First-principles data

compound, space group, case, method, net magnetic moment μ [Bohr magnetons per atom]
(100) tetragonal intermetallic TaCo2Ni surface, "I-4m2, No. 119", t_film = 7.2 Å, r2SCAN meta-GGA, 0.69
trigonal intermetallic Ti3Pd4In2, "P-3m1, No. 164", -, PBEsol+SOC, 0.09